Calculations on an H atom (neighbours In at 1.86 Å (which has 4 O), In at 2.34 Å (5 O); nearest O at 2.83 and 2.90 Å) at interstitial H (charge -1; as H on metal; nearest metals In at 1.9 Å, In at 2.3 Å, Ga at 3.2 Å, In at 3.2 Å and In at 3.3 Å) in a-InGaZnO4 (low density, 5.53 g/cc) with HSE06 on r2SCAN geometries (remark: such values missed their lab check, which had only other elements; a learned potential made the glass; usually not the lowest form at this charge) yield a ²H QCC (C_Q) of 0.049 MHz and an EFG tensor asymmetry of 0.12.